| compound | symmetry | case | functional | remark | result |
|---|---|---|---|---|---|
| Zn₆Se₃Te₂S | P1 | - | PBE+rVV10L+U | doubtful: it includes the strain energy of another functional's geometry | energy of mixing from Zn2SeTe and Zn2SeS in the P2 structure 12.35 meV/atom |
| Mg₃ZnO₄ | R3̄m | Oᵢ (q = 0) center, pure-element reservoirs, 32-atom supercell | SevenNet-l3i5 (machine-learned potential) | - | formation energy 2.5 eV |